r²SCAN predicts that TiVSn2S8 [P-3m1, no. 164] has a N(E) within ~0.4 eV of EF of 0.244 states/eV per atom, an electron spin polarization in an energy window around EF of 71.53 % and a max. atomic spin moment ms of 1.266 μB.

LDA predicts that In2ZrCl6 [R-3, no. 148] (remark: doubtful: it includes the strain energy of another functional's geometry) has a heat of formation of -1.7 eV atom⁻¹.

PBEsol predicts that VRuCu2 [P4/mmm, no. 123] has an elastic modulus C13 of 163.1 GPa, an elastic modulus C33 of 292.4 GPa, an elastic modulus C44 of 124.3 GPa, a max. atomic spin moment ms of 0.090 μB and a Poisson's ratio (Hill) of 0.346.

PBEsol predicts that FePt2Ag [P4/mmm, no. 123] has a net magnetization of 0.9 μ_B/atom.

EAM (force field) gives FeCo2Ni [I-4m2, no. 119] a mean atomic volume of 11 Å³/atom.

PET-OMat-S (machine-learned potential) predicts that In2GaSbN4 [Amm2, no. 38] has a mean atomic volume of 15 Å³/atom.

PBEsol predicts that SrPt2Zn3 [Cmcm, no. 63] has a mean atomic volume of 19 Å³/atom.

MACE-MPA-0 (machine-learned potential) gives TaTiCo6 [Pmm2, no. 25] a shear modulus (VRH average) of 67.72 GPa, an isotropic Young's modulus in the Voigt–Reuss–Hill (VRH) scheme of 182.3 GPa, a Poisson's ratio (Hill) of 0.346, a polycrystalline longitudinal elastic wave velocity vl of 5.354 km s⁻¹, a shear sound speed (polycrystalline) of 2.595 km s⁻¹ and a θD from the mean sound velocity of 379.0 K.